First-principles data

Q: What does PBEsol give for the step along the [1-210] direction, of the type produced by an offcut toward (10-10), on the (10-11)-oriented surface of Co (space group P63/mmc) (unreconstructed, terrace ending in a close pair of planes, one layer high, from the vicinal (30-32) surface with terraces 12.5 Å wide, second lowest-energy edge termination in PBEsol, whose least coordinated atom is Co with 6 neighbours) (remark: such dipoles came out smaller than the few measured ones)?
A: The step dipole moment per repeat unit (positive when it reduces the work function) is 0.221 D.